Computed values

We ran r2SCAN+rVV10 on F/TiN(100) with 1.4 F atoms nm⁻² adsorbed on the originally clean surface (surface unit cell of 0.71 nm²) and found that its Bader charge state (average net charge) of newly added F attached to 1 Ti is -0.69 e and its mean F-Ti bond length for added fluorine bonded to 1 Ti is 1.814 Å. When initially bare β-Si3N4(10-10) after 2.3 substitutions per nm², each of 3 O for 2 N (surface unit cell of 1.32 nm²) is calculated with r2SCAN+rVV10 (remark: a rebuilt layer, which a real surface needn't reach), the Bader charge state (average net charge) of newly added O attached to 2 Si is -1.66 e and the mean O-Si bond length for added oxygen bonded to 2 Si is 1.671 Å.